First-principles data

tetragonal (P4mm) KNbO3(001) sandwiched between SrO-terminated SrRuO3(001) electrodes under short-circuit conditions, abrupt interfaces, cubic-phase perovskite SrRuO3 strained to match a single-domain, NbO2-terminated film of 17 cation planes; TASK on r²SCAN+rVV10 geometries (remark: not checked against measurements; carriers spilled into the film in r2SCAN+rVV10, so barriers and fields reflect a pinned band edge, not the interface); out-of-plane electric field in the film (negative if it opposes the polarization): -2.3 MV/cm
diamond cubic Si (Fd-3m), vacancy of Si next to interstitial O, charge -1, spin 1/2, about C2v symmetry, nucleus: Si with 4 Si at 2.36 to 2.38 Å, 2.38 Å from the atom with the most spin, mean of 2 alike; DD-PBE0 on HSE06 geometries; net spin on the atom (in its Voronoi cell): 0.045 electrons
zinc-blende InP (F-43m, no. 216), Zr_In defect, q = +1, n_def = 1 × 10²⁰ cm⁻³, no scattering by free carriers; PBEsol (partly with r²SCAN force constants) + T-matrix and Boltzmann transport (remark: the same calculation in r2SCAN missed its lab check on dopants that give free carriers; the defect's scattering is probably a little low); lattice thermal conductivity at 200 K: 31.9 W/(m K); lattice thermal conductivity at 400 K: 17.9 W/(m K); lattice thermal conductivity at 600 K: 12.1 W/(m K)
4H-CSi (P63mc, no. 186), Au_Si defect, 4H structure, hexagonal Si lattice site, charge-neutral, spin moment 3 μB, orientation-averaged; PBEsol (partly with r²SCAN force constants) + T-matrix and Boltzmann transport (remark: the same calculation in r2SCAN missed its lab check; leaves out scattering by the defect's spin or reorientation; rough, as it's largely extrapolated to long waves; from a small supercell, whose images affect the defect strongly); lattice thermal conductivity at 300 K (1e21 defects/cm³): 33.4 W/(m K)